Crystal; Symmetry; Method; Average nearest-neighbor distance around Se (CN = 4) [Å]; Average nearest-neighbor distance around S (CN = 4) [Å]
ordered CdSe0.25S0.75; #8; DFT-PBEsol; 2.614; 2.535